First-principles data

We ran WC on the (0001) surface of corundum-type V2O3 in R-3c (4.8 Å film) (remark: doubtful: it includes the strain energy of another functional's geometry) and found that its surface energy is 1.76 J/m2.

We ran DFT (PBE) on a (001)-oriented surface of orthorhombic AuCuIn intermetallic in Cmcm, orthorhombic (6.8 Å film) and found that its surface energy is 0.76 J/m2.

We ran PET-MAD-S 1.6 (machine-learned potential) on a (112̄0)-oriented surface of rhombohedral NbSiC₂ in R3m, rhombohedral (8.0 Å film) and found that its surface energy is 2.06 J/m2.

We ran MACE-MPA-0 (machine-learned potential) on a (112̄0)-oriented surface of rhombohedral elemental antimony (8.8 Å film) and found that its surface energy is 0.33 J/m2.

We ran DFT (PBE) on a (010)-oriented surface of orthorhombic titanium digermanide (TiGe₂) in Immm, orthorhombic (3.5 Å film) (remark: doubtful: it includes the strain energy of another functional's geometry) and found that its surface energy is 0.96 J/m2.

When a (0001)-oriented surface of β-trisilicon tetranitride (4.4 Å film) is calculated with PET-OMat-S (machine-learned potential), the surface energy is 2.82 J/m2. Experimentally, Si3N4 (phase not stated) has a mean surface energy of 1.8 J/m² (clean powder).

When a (001)-oriented surface of monoclinic Ti₃GaAl₂ intermetallic in P2/m, monoclinic (20.8 Å film) is calculated with WC (remark: doubtful: it includes the strain energy of another functional's geometry), the surface energy is 1.88 J/m2.

We ran PET-OMAD-S (machine-learned potential) on a (010)-oriented surface of orthorhombic thallium gallium aluminum phosphide (TlGaAlP₃) in Imm2, orthorhombic (4.0 Å film) and found that its surface energy is 0.63 J/m2.

When a (110)-oriented surface of tetragonal TiCoNiAl intermetallic in P4mm, tetragonal (6.2 Å film) is calculated with DFT (PBEsol), the surface energy is 1.83 J/m2.

When a (010)-oriented surface of monoclinic hafnium(IV) oxide (7.7 Å film) is calculated with RPBE (remark: doubtful: it includes the strain energy of another functional's geometry), the surface energy is 2.38 J/m2.

We ran DFT (PBEsol) on a (100)-oriented surface of orthorhombic ordered Ta₀.₅Nb₀.₅P in Imm2, orthorhombic (10.0 Å film) (remark: doubtful: it includes the strain energy of another functional's geometry) and found that its surface energy is 2.71 J/m2.

We ran DFT (PBE) on a (110)-oriented surface of fluorite-type platinum dialuminide (12.6 Å film) and found that its surface energy is 1.31 J/m2.